DFT results

Hg4S3Se in P3m1 by Stillinger-Weber (force field) → VRH shear modulus G 22.69 GPa, isotropic Young's modulus in the Voigt–Reuss–Hill (VRH) scheme 60.86 GPa, elastic stiffness c11 96.07 GPa, elastic stiffness c12 50.38 GPa, elastic stiffness c13 45.44 GPa, elastic stiffness c33 100.3 GPa